{"formula": "fluorinated α-Al2O3(0001), with 10.2 F per nm²", "case": "ligand transfer F* + SiHCl(CH3)2 → H* + SiFCl(CH3)2, which hands H to a top Al atom (originally bonded to 2 O and 2 F), 1.37 nm² cell", "xc": "r2SCAN+rVV10", "remark": "the starting site has a lower form", "r(H-Al) at the TS, bond formed [angstrom]": 1.66, "r(Si-F) at the TS, bond formed [angstrom]": 1.95, "Si-H separation at the saddle point (bond broken in the reaction) [angstrom]": 1.80, "F-Al separation at the saddle point (bond broken in the reaction) [angstrom]": 1.76, "minimum possible magnitude of the TS imaginary frequency [cm^-1]": 113}